r2SCAN meta-GGA run on wurtzite-stannite MgCu2SiSe4, strained +4.5% in shear between [010] and [100] finished: mean distance to the closest neighbouring atom = 2.357 Å, min. Si–1NN distance = 2.292 Å, distance from Si to its farthest first-shell neighbor = 2.306 Å
r2SCAN meta-GGA run on Ag4CaAs2 (R-3m), on the lattice of Ag4CaSb2 finished: mean distance to the closest neighbouring atom = 2.804 Å, average of the 10 shortest interatomic distances from the As site = 3.056 Å
r2SCAN meta-GGA run on YScGa2N4 (P4/mmm, No. 123), at the lattice parameters of YScIn2N4 finished: mean distance to the closest neighbouring atom = 2.342 Å, average of the 6 shortest interatomic distances from the Ga site = 2.346 Å
r2SCAN meta-GGA run on Ag2B (Pnnm, No. 58), at the lattice parameters of Pd2B finished: mean distance to the closest neighbouring atom = 2.099 Å, average of the 3 shortest interatomic distances from the Ag site = 2.134 Å
r2SCAN meta-GGA run on w-aluminium nitride, strained +2.25% in shear between [0001] and [11-20] finished: mean distance to the closest neighbouring atom = 1.884 Å, min. N–1NN distance = 1.884 Å, distance from N to its farthest first-shell neighbor = 1.900 Å
r2SCAN meta-GGA run on BaSrO4 (Cmmm, No. 65), ε_biax = +1% in the (100) plane, all other strains zero finished: mean distance to the closest neighbouring atom = 1.883 Å, min. Sr–1NN distance = 2.668 Å, distance from Sr to its farthest first-shell neighbor = 2.739 Å
r2SCAN meta-GGA run on LaScPS (R3m, No. 160), at the lattice parameters of LaYPS finished: mean distance to the closest neighbouring atom = 2.824 Å, average of the 6 shortest interatomic distances from the Sc site = 2.789 Å
HSE06 hybrid DFT run on SiGe (P-6m2, No. 187), strained +2.4% in shear between [0001] and [11-20] finished: mean distance to the closest neighbouring atom = 2.387 Å, min. Ge–1NN distance = 2.392 Å, distance from Ge to its farthest first-shell neighbor = 2.476 Å
r2SCAN meta-GGA run on Pd2Ga3 (P-3m1, No. 164), at the lattice parameters of Pd2Al3 finished: mean distance to the closest neighbouring atom = 2.518 Å, mean first-shell distance at the Ga site = 2.750 Å
r2SCAN meta-GGA run on Ga2AlBi3 (Pmm2, No. 25), at the lattice parameters of Ga2AlSb3 finished: mean distance to the closest neighbouring atom = 2.660 Å, average of the 4 shortest interatomic distances from the Bi site = 2.662 Å
DFT (PBEsol) run on EuPdGe3 (I4mm, No. 107), at the lattice parameters of EuNiGe3 finished: mean distance to the closest neighbouring atom = 2.537 Å, average of the 5 shortest interatomic distances from the Pd site = 2.398 Å
r2SCAN meta-GGA run on rock-salt MgSe (Fm-3m), -3% uniaxial strain along [111], other dimensions held finished: mean distance to the closest neighbouring atom = 2.705 Å, min. Mg–1NN distance = 2.705 Å, distance from Mg to its farthest first-shell neighbor = 2.705 Å